DFT results

PBE0 gives BPO4 (space group Pc) a formation energy of -2.42 eV per atom.

DD-r2SCANH gives Mg2PCl (space group I-42d) a calculated bandgap energy of 3.53 eV.

r2SCAN meta-GGA predicts that NaLaCu2Sb2 (space group P-6m2) has a formation energy with respect to competing phases of 49 meV atom⁻¹ and a density of states at the Fermi level of 0.19 per eV per atom.

r2SCAN meta-GGA gives OsLi3O4 (space group Cmmm) a net magnetic moment μ of 0.00 Bohr magnetons per atom.